Simulation summary

Calculations on trigonal Al2Au3Cu2Pd2 (space group P3m1, #156) (uniaxially strained by +1.5% along [0001]) with DFT (PBEsol) yield an electronic DOS in a window of about ±0.2 eV centered on the Fermi energy of 0.343 states/eV per atom, a strain energy of 1.484 meV atom⁻¹ and a uniaxial stress σ (positive in tension) of 2.046 GPa.

With WC, we obtain for HfTiSi2 (space group Pmn21) (+2% uniaxial strain along [100], other dimensions held) an electronic DOS in a window of about ±0.2 eV centered on the Fermi energy of 0.268 states/eV per atom.